DFT results

According to HSE, a sheet of plumbous oxide (PbO) has an ionisation energy of 5.1 eV.
At the SevenNet-l3i5 (machine-learned potential) level, Sn3Ge2SiN8 in Pm, monoclinic (-1.5% uniaxial deformation along [100]) shows a cell volume per atom of 14 Å³/atom.
According to r²SCAN, lead tin titanium oxide (Pb3SnTi2O9) in Pm, monoclinic has a calculated bandgap of 2.5 eV.
At the r²SCAN level, niobium(IV) oxide (NbO2) in I4_1/amd, tetragonal (-1% isotropic strain within the (110) plane) shows a perpendicular strain ε⊥ along the (110) normal of 0.779 %.